trigonal ZnHgCdSe₃ (space group P3m1) / DFT (r2SCAN) / energy of formation: -0.6 eV per atom
wurtzite indium nitride / hybrid DFT (HSE06) / computed band gap: 0.7 eV [experiment: band gap 0.7 eV (300 K, direct)]
trigonal SnZrS₃Se (space group P3m1), +1.5% biaxial strain in the (0001) plane / r2SCAN+D3(BJ) / volume: 24 Å³ per atom
orthorhombic CaTiO3 (space group Pnma), -1% uniaxial strain along [001] / DFT-PBEsol / energy relative to the unstrained cell: 0.875 meV/atom / uniaxial stress, positive in tension: -2.394 GPa